DFT results

r2SCAN+U predicts that CaLa2FeO6 (space group No. 2) has a theoretical least direct gap of 2.03 eV.
r2SCAN predicts that K2Li2PdO4 (space group C2/m) has an electron density of states mass of 9.1 m_e, an effective density of conduction states at 300 K of 6.8e+20 per cm³, a distance to the next conduction band of 0.96 eV, a hole mass of 5.0 m_e, a hole density of states mass of 11 m_e and an effective density of valence states at 300 K of 9e+20 per cm³.